Simulation summary

* zincblende SiGe, complex of a vacancy on the germanium sublattice and phosphorus at the germanium position, ordered alloy, total magnetic moment 0 μB for q = +1 and 1 μB for q = 0, metastable configuration for q = 0: DD-r2SCAN (remark: the same atoms are lower as another defect; such values missed their lab check) full width at half maximum of the emission band at 0 K for electron capture at charge +1 0.09 eV
* reaction Co(iPr-dad)2* → Co(CH3CH(CH3)NCHCNCH(CH3)CH3)(iPr-dad)* + H* on Co/Si-terminated CoSi(100) precovered with 0.6 iPr-dad per nm², 1.56 nm² cell, iPr-dad: 1,4-diisopropyl-1,4-diazabutadiene: harmonic transition-state theory on RPBE//rev-vdW-DF2 (remark: may be too fast, as any rise to the separated fragments isn't counted; the reactant is unbound in this method, so this means little) log10 of the rate constant of the forward reaction in s⁻¹ at 200 °C 9.3, log10 of the rate constant of the forward reaction in s⁻¹ at 300 °C 10.0, log10 of the rate constant of the forward reaction in s⁻¹ at 400 °C 10.5
* a-Ga₂O₃, one triplet O2 molecule, at one cell's bottleneck, in a ring of 5 Ga and 5 O atoms, centred 1.44 Å from the nearest atom of the undisturbed glass, closest contact O to Ga 2.17 Å, at the transition state: r2SCAN+rVV10 (remark: a learned potential made the glass; bonds of the glass change; the search can miss sites where the gas takes an electron or reacts; the gas is partly an ion, which semilocal DFT favours) molecular Bader charge -0.35 e, guest-to-free-molecule spin moment ratio 0.81, molecular bond length 1.273 Å, Δr_max of the host atoms 1.21 Å, strain energy E_strain of the host glass 1.88 eV
* Si(100)-(2×1), with one H on each dimer atom, etch step (*Si)2(*SiH)SiI + I2(g) → (*Si)(*SiH)SiI2 + *SiI (I2 breaking the Si-Si back bond), 1.18 nm² cell: rev-vdW-DF2//r2SCAN+rVV10 (remark: r2SCAN+rVV10 missed its lab check on barriers; a lower path may exist) activation barrier relative to the adsorbed reactants 1.46 eV, transition-state energy relative to the separated reactants 0.99 eV, ΔE‡_rev 0.64 eV, overall activation energy (maximum energy increase from any state to any subsequent state) 1.46 eV
* loss of one N(CH₃)₂ ligand from Al(N(CH₃)₂)2(Cp)* to give Al(N(CH₃)₂)(Cp)* and N(CH₃)₂* on the Al/Rh termination of RhAl(110): r2SCAN+rVV10//rev-vdW-DF2 (remark: the same calculation in rev-vdW-DF2 missed its lab check; an adsorbate's ring lies on the surface, and has nearly left its metal) activation energy (E_a) relative to the adsorbed reactant state 1.11 eV
* reaction Rh(C2H4)2(acac)* + O* → Rh(C2H4)2* + CH3C(O)2CHC(CH3)O* on Rh(111) precovered with 7.6 O per nm², 1.57 nm² cell, acac: acetylacetonate: RPBE//rev-vdW-DF2 (remark: the layer has a lower arrangement that the search missed; the barrier may be too high, as the path starts above the reactants' lowest state; the layer rearranges into a higher form than its reference, and a lower one may exist; the search may have missed a lower arrangement of the layer; the barrier may be too low, as DFT didn't follow the whole path; DFT didn't follow the whole path) activation energy E_a (reference: reactants adsorbed separately) 2.87 eV
* monoclinic ZrO₂ in #14, ruthenium at the zirconium position, charge +2, spin 1, about C1 symmetry, nucleus: O with 1 Ru at 2.01 Å and 3 Zr at 2.21 to 2.34 Å, 2.01 Å from the atom with the most spin: HSE06 (remark: the ground state is unsure) PAW-sphere p spin population of the atom 0.029 electrons
* amorphous phase of In-Ga-Zn-O with 5:1:3 cation stoichiometry, O atom (bonded to 4 In at 2.14 to 2.38 Å), pristine, quenched model 5: r²SCAN (remark: such values missed their lab check; a learned potential made the glass) oxygen-17 quadrupolar coupling C_Q 1.38 MHz, EFG tensor asymmetry 0.88
* scandium-substituted rock-salt MgO with 2 Mg vacancies, 4 Sc for Mg per 16 formula units, lowest-energy ordering found, zero-stress cell, space group C2/m, pseudocubic lattice parameters a ≤ b ≤ c, single domain at 0 K under fixed strain: PBEsol (remark: not checked against measurements; r2SCAN+rVV10 misses the rise in permittivity seen in real (Be,Mg)O films) b-axis large-signal dielectric constant κ for a ±1 MV/cm field swing 13.9, P(1 MV/cm) − P(0) along b 1.15 μC/cm2, stored energy density U under an electric field of 1 MV/cm along b 0.57 J/cm³
* ferroelectric orthorhombic HfO₂, complex of zirconium at the hafnium position and nitrogen at the oxygen position, charge 0, spin 1/2, on the O site with 3 Hf at a mean 2.10 Å, about C1 symmetry, nucleus: O with 4 Hf at 2.13 to 2.24 Å, 2.78 Å from the atom with the most spin: HSE06 (remark: the electron may be partly the host's own) smallest-magnitude principal value of the ¹⁷O hyperfine tensor -6.42 MHz, principal component of A(¹⁷O) with the second-largest magnitude -6.49 MHz, ¹⁷O A-tensor eigenvalue of largest magnitude -18.9 MHz, core-polarization contribution to the ¹⁷O isotropic hyperfine coupling constant 3.10 MHz
* Al₂Pt in #225, freestanding 0.83-nm-thick (110)-oriented thin film, number of atomic layers: 4, T: 300 K, transport axis: [11̄0]: PBEsol on rescaled r2SCAN geometries (remark: not checked against measurements) ballistic Landauer conductance per unit width at μ − E_F = -0.2 eV 6.99 G₀/nm, ballistic Landauer conductance per unit width at μ − E_F = -0.1 eV 7.67 G₀/nm, ballistic Landauer conductance per unit width at μ − E_F = +0.1 eV 7.45 G₀/nm, ballistic Landauer conductance per unit width at μ − E_F = +0.2 eV 8.36 G₀/nm
* reaction WCl₅(g) + 13/2 SiHCl₃(g) → WSi₂(s) + 9/2 SiCl₄(g) + 13/2 HCl(g), per WCl₅ consumed: CCSD(T) with measured sublimation enthalpies and rev-vdW-DF2's formation energy of the solid enthalpy of reaction at 298 K -0.23 eV
* Si2N2O in Cmc21, Al on Si's site next to N on O's site, charge 0, spin 1, about C1 symmetry, nucleus: N with 3 Si at 1.69 to 1.74 Å, 2.74 Å from the atom with the most spin: r2SCAN on HSE06 geometries (remark: in a test radical the isotropic part was over 25% off the all-electron value) isotropic ¹⁴N hfcc 1.33 MHz, dipolar hyperfine coupling T of ¹⁴N (A∥ = A_iso + 2T) 1.72 MHz
* selenium-doped GaSb (F-43m) with a dopant concentration of 2.7×10²⁰ atoms/cm³ (1.56% of the antimony replaced), non-SOC calculation, ordered array of charge-neutral dopants, undoped r2SCAN+rVV10 cell parameters: r²SCAN (remark: not checked against measurements) conduction band edge shift ΔE_c on doping (lowest split level) -0.240 eV, unfolding weight of the lowest-energy CBM sublevel 50 %, doping-induced shift of the second-lowest level of the split conduction band edge 0.084 eV, spectral weight of the second-lowest level of the split conduction band edge 43 %
* ferroelectric Pca2_1 Hf₀.₅Zr₀.₅O₂(001) film sandwiched between O-terminated RuO₂(100) electrodes under short-circuit conditions, 8 cation planes thick, ordered alloy, rutile RuO2 strained to fit the film, abrupt single-domain model, polarization counted from cubic fluorite, with 1 O added for each outermost cation at its top interface, polarized toward the top interface: RPBE on r2SCAN+rVV10 geometries (remark: the same calculation in HSE06 missed its lab check; carriers spilled into the film in r2SCAN+rVV10, so barriers and fields reflect a pinned band edge, not the interface) electron Schottky barrier height with polarization pointing away from the interface 3.26 eV, electron Schottky barrier height with polarization pointing toward the interface 4.69 eV, p-type Schottky barrier with polarisation pointing away from the interface 0.96 eV, Schottky barrier for holes Φ_Bp (P toward the contact) -0.47 eV
* BH₂ adsorbed on the (211) surface of iridium precovered with 1.6 hfac per nm², 1.82 nm² cell, hfac: hexafluoroacetylacetonate: rev-vdW-DF2 (remark: an adsorbed state may be short-lived) shortest adsorbate-to-substrate B–Ir bond distance 2.04 Å, shortest adsorbate-to-substrate H–Ir bond distance 1.80 Å, maximum B–H bond distance in the adsorbate 1.36 Å
* amorphous phase of In-Ga-Zn-O with 1:3:6 cation stoichiometry, Zn atom (bonded to 4 O; 3.52 Å from the defect) at an O vacancy (charge +2; the missing O was bonded to 1 Ga and 3 Zn; nearest metals Zn at 2.0 Å, Zn at 2.1 Å, Zn at 2.1 Å, Ga at 2.5 Å and Zn at 3.2 Å): HSE06 on r2SCAN geometries (remark: such values missed their lab check; a learned potential made the glass) ⁶⁷Zn C_Q 17.9 MHz
* bare wurtzite ZnO(10-10), N atom (in H3N2; bonded to H and N, and to Zn of the surface) of the adsorbed product of the step N2H4 → NHNH2* + H* (N2H4 dissociates at a bond to H), coverage 0.75 per nm²: PBEsol ΔSCF on r2SCAN+rVV10 geometries (remark: the product may have lower forms) binding energy E_b of the nitrogen 1s level with respect to the vacuum level of the surface without adsorbates (calibrated to one measured line) 403.52 eV
* ZrSi₂ in #63, Pt dissolved, Δμ_i ≤ 0 and vacancy E_f ≥ 0 as the only bounds on the rich limits, no limits from other compounds: PBEsol on r2SCAN geometries (remark: not checked against measurements) equilibrium interstitial diffusion activation energy Q in the Zr-rich limit, measured from its lowest-energy site 4.05 eV, equilibrium interstitial diffusion activation energy Q in the Si-rich limit, measured from its lowest-energy site 2.91 eV
* GaN in #186, primary N recoil, WZ, PKA coordinated by 4 Ga, 192 atoms, 0 K, [0.11 0.08 -0.19 -1] recoil, 10° to a PKA→bonded neighbor vector, impact parameter b = 0.3 Å for Ga 1.9 Å downrange, single run, E_PKA = 32.6 eV: r2SCAN molecular dynamics instantaneous KE of the primary recoil (t = 26.51 fs) 5.35 eV, instantaneous KE of the primary recoil (t = 39.06 fs) 3.21 eV, instantaneous KE of the primary recoil (t = 59.01 fs) 1.72 eV, instantaneous KE of the primary recoil (t = 88.12 fs) 0.66 eV, instantaneous KE of the primary recoil (t = 129.72 fs) 1.04 eV, instantaneous KE of the primary recoil (t = 196.61 fs) 0.65 eV
* perovskite SrZrO3 with 2 Y for Zr and 1 O vacancy in 8 formula units, lowest arrangement found, stress-free, space group Pm: r2SCAN+rVV10 (remark: not checked against measurements) ECoN(Zr) 6, largest deviation of Zr from its ideal lattice site 0.04 Å, average Y bond length 2.167 Å, shortest Y bond length 2.062 Å, ECoN(Y) 4.9, largest deviation of Y from its ideal lattice site 0.12 Å
* O vacancy with added Cl near the amorphous HfO₂/amorphous SiO₂ interface, 2.7 Å from interface 1 on the amorphous HfO₂ side: r²SCAN (remark: one site in one model; includes a wider rearrangement of the stack; a lower structure may be missing; not checked against measurements) energy of reaction for passivation, atoms referenced to Cl₂ molecules, Fermi energy at midgap of a-HfO₂ (negative = exothermic) -1.11 eV, reaction energy of passivation by HCl with release of 1/2 H₂, Fermi level at midgap of amorphous HfO₂ (negative = exothermic) -0.14 eV
* TiSi₂ in #63, interstitial iodine (Iᵢ) diffusion, parallel to [001], the direction of highest diffusivity, at equilibrium I replaces one Si and pushes it off its site: r2SCAN+rVV10 + harmonic transition-state theory on rescaled r2SCAN geometries and vibrations (remark: not checked against measurements; the lowest interstitial has a host atom off its site, which may take a high barrier to reach; the small cell strains the interstitial, raising its energy; the small cell strains the saddle, raising its energy; a lower path may have been missed; most of the impurity would be trapped at vacancies, so a measured diffusivity would be lower; reaching this path from the most stable site may cost more) log10 of the diffusion coefficient in m²/s at 100 °C -39.1, log10 of the diffusion coefficient in m²/s at 400 °C -24.8, log10 of the diffusion coefficient in m²/s at 800 °C -18.1, activation energy for diffusion from the Arrhenius slope at 400 °C 2.39 eV, log10 of the diffusion pre-exponential factor D_0 (m²/s) at 400 °C -6.9
* rutile TiO2 with 1 La for Ti and 1 P for Ti in 16 formula units, lowest arrangement found, stress-free, space group P1, the ideal rutile cell's axes a ≤ b: r2SCAN+rVV10 (remark: not checked against measurements; the rutile cell is partly reconstructed; the rutile cell can't hold a distortion that may lower it) a-axis length 4.620 Å, lattice parameter b 4.686 Å, lattice constant c 3.008 Å, cell volume per formula unit 32.55 Å^3, greatest deviation of any interaxial angle from 90° 1.2 deg
* adsorbate-free Co(0001), surface Co atom (bonded to H and 9 Co; level with the adsorbate-free surface's top heavy atom; one of 2 alike) beside the adsorbed product of the step BH3 → BH2* + H*, coverage 1.19 × 10¹⁴ cm⁻²: PBEsol ΔSCF on r2SCAN+rVV10 geometries (remark: its lab check passed, but had no case like this; its calibration, in a metal, may not carry over; the product may have lower forms; about the mean of a spin-split line) Co 2p3/2 BE (vs. E_F, one-point calibration to experiment) 778.20 eV
* Al(C₂H₅)₂I* → Al(C₂H₅)₂* + I* on θ-CuAl₂(101) (Al/Cu-terminated): optB88-vdW//rev-vdW-DF2 (remark: the same calculation in rev-vdW-DF2 missed its lab check; no saddle was found on the path; the top lies below the separated reactants or products) apparent activation energy along the proposed path, relative to the reactant in the gas phase -1.73 eV
* wurtzite AlN in #186, complex of a vacancy on the nitrogen sublattice and sulfur at the nitrogen position, charge +1, spin 1/2, about C1 symmetry, nucleus: N with 4 Al at 1.87 to 1.89 Å, 3.27 Å from the atom with the most spin, mean of 2 alike: HSE06 isotropic ¹⁴N hfcc 15.5 MHz, dipolar hyperfine coupling T of ¹⁴N (A∥ = A_iso + 2T) 2.14 MHz, ¹⁴N quadrupole coupling constant e²qQ/h -0.17 MHz, asymmetry parameter of the electric-field-gradient (EFG) tensor 0.11, local spin population from Voronoi analysis 0.045 electrons, site-projected net spin of s character (PAW sphere) 0.005 electrons
* hydroxylated α-Al2O3(0001), with 15.3 bridging OH per nm², band of the O-H stretch of OH bonded to Mo (one mode per cell) at the reacting site after the step O-MoCl4* + H2O → O-MoCl3(OH)* + HCl (earlier: MoCl5 binds at O-H and loses Cl as HCl), 1.4 nm² cell: PBEsol (remark: the product may have lower forms) d_avg of the bonds involved in the stretching mode 0.981 Å
* V2N in P-31m, Ga on N's site, the lowest of the inequivalent sites: optB86b-vdW on r2SCAN geometries (remark: not checked against measurements) solution energy of Ga relative to bulk Ga and N₂ 6.84 eV
* antipolar orthorhombic (Pbca) Hf0.5Zr0.5O2 with Mg on 6.25% of the cation sites and Nb on 12.5% of the cation sites, stress-free, one quasi-random Hf13Zr13Nb4Mg2O64 cell: HSE06 on r2SCAN+rVV10 geometries (remark: not checked against measurements) calculated E_gap (counting any defect levels) 4.2 eV
* hexagonal La2O3 in P-3m1, Si on La's site next to a vacancy of La, charge -1, spin 1/2, about C1 symmetry, nucleus: La with 7 O at 2.35 to 2.99 Å, 4.15 Å from the atom with the most spin: PBEsol on HSE06 geometries (remark: this charge is never the stable one) local spin population from Voronoi analysis 0.002 electrons
* cubic Sc2O3 in Ia-3, Mg on Sc's site next to N on O's site, in its lowest form at each charge: r²SCAN (remark: the supercell may bias an open shell's anisotropy; not checked against measurements) min. slope of formation energy vs. (001) biaxial tensile strain across orientational variants of the defect, q = +1, E_F = VBM -60 meV/%, maximum dE_f/dε over defect orientations for biaxial tensile strain in the (001) plane, q = +1, E_F at the VBM 61 meV/%, rate of change of the formation energy with uniaxial-stress tensile strain along [110], q = +1, Fermi energy at the valence band edge, lowest value over orientations -33 meV/%, upper limit over orientations of the formation energy vs. tensile strain slope, uniaxial stress along [110], charge +1, Fermi energy at the valence band edge 79 meV/%